## CCHCHCHC(C)CHC on Ru(0001)
rev-vdW-DF2 results
d(C_ads–Ru_surf), shortest: 1.96 Å
maximum C–C bond distance in the adsorbate: 1.49 Å